Simulation summary

Crystal, System, Method, Remark, Result
bare monoclinic-phase HfO2 (-111) substrate, "F atom (in C4F5; bonded to C; F-C 1.38 Å; one of 2 alike) of reacted hexafluorobutadiene (split into C4F5 (on Hf and O) and F (on Hf)), coverage 0.76 per nm²", PBEsol ΔSCF on r2SCAN+rVV10 geometries, not checked against measurements; other products may be lower, shift in F 1s binding energy relative to F–C in gaseous C4F6 at 1.31 Å bond length -2.76 eV
a-SiO2 (4.1 Si-CH3/nm²), "F atom (bonded to Si of the surface) of reacted ClF3 (split into ClF (with no bond to the surface), CH3F (with CH3 from the slab, with no bond to the surface) and F (on Si)), coverage 0.69 per nm²", HSE06 ΔSCF on r2SCAN+rVV10 geometries, "not checked against measurements; one small patch, and a learned potential made the glass; other products may be lower", "F 1s CLS relative to gas-phase ClF3 (F bonded to Cl, averaged over 3 atoms) -0.89 eV"